Simulation summary

Within HSE06 ΔSCF on r2SCAN+rVV10 geometries, a surface N atom (bonded to 2 Si, and to Hf of the adsorbate; 0.3 Å below the adsorbate-free surface's top heavy atom) beside the adsorbed product of the step Hf(NEtMe)4 → Hf(NEtMe)3* + NEtMe* on bare β-Si₃N₄ (0001) surface (coverage 0.67 per nm²) (remark: its lab check passed, but had no case like this; the surface is metastable, as it has a lower form; the product may have lower forms) is found to have a N 1s BE (vs. E_vac of the adsorbate-free surface, one-point calibration to experiment) of 403.01 eV and a N 1s relative binding energy (substrate line set to zero) of 0.35 eV. Within PBEsol ΔSCF on r2SCAN+rVV10 geometries, an N atom (in C7H12HfN; bonded to 2 C and Hf; accepting an H bond from O) of the adsorbed product of the step O-Hf(C5H5)(NMe2)2* + H2 → O-HfH(C5H5)(NMe2)* + HNMe2 (earlier: HfCp(NMe2)3 binds at O-H and loses NMe2 as HNMe2) on α-cristobalite SiO₂(101) with 4.9 Q³ silanols/nm² (coverage 0.61 per nm²) (remark: its lab check passed, but had no case like this; the product may have lower forms) is found to have a N 1s BE (vs. E_vac of the adsorbate-free surface, one-point calibration to experiment) of 403.92 eV.